{"formula": "β-Si3N4", "case": "interstitial Fe (Fe_i), charge +1, spin 3/2, about S6 symmetry, nucleus: Fe with 6 N at 2.44 Å, part of the defect and with the most spin", "xc": "DD-PBE0 on HSE06 geometries", "remark": "transition-metal guests' couplings missed their lab check; the orbital term is left out, and may be large", "isotropic ⁵⁷Fe hyperfine coupling a [MHz]": -17.3, "axial ⁵⁷Fe hyperfine coupling b (A∥ = a + 2b) [MHz]": -0.37}
{"formula": "Si", "case": "defect pair of interstitial H and interstitial Fe (H_i–Fe_i), charge 0, spin 3/2, about Cs symmetry, nucleus: Fe with 9 Si at 2.39 to 2.88 Å, part of the defect and with the most spin", "xc": "PBEsol on HSE06 geometries", "remark": "transition-metal guests' couplings missed their lab check; the orbital term is left out, and may be large", "isotropic ⁵⁷Fe hyperfine coupling a [MHz]": -9.92, "axial ⁵⁷Fe hyperfine coupling b (A∥ = a + 2b) [MHz]": -1.32}
{"formula": "GaN", "case": "Fe substitutional on Ga (Fe_Ga), charge 0, spin 5/2, about C3v symmetry, nucleus: Fe with 4 N at 1.96 to 1.97 Å, part of the defect and with the most spin", "xc": "PBEsol on HSE06 geometries", "remark": "transition-metal guests' couplings missed their lab check; the orbital term is left out, and may be large", "isotropic ⁵⁷Fe hyperfine coupling a [MHz]": -11.4, "axial ⁵⁷Fe hyperfine coupling b (A∥ = a + 2b) [MHz]": 0.06}